First-principles data

crystal, symmetry, system, method, density of states within about 0.4 eV of the Fermi energy [states/eV per atom]
PdNi5PtGe4, P3m1, "indium-for-germanium substitution (8-fold site), on 1 of 12 sublattice sites", DFT-HSE06, 0.335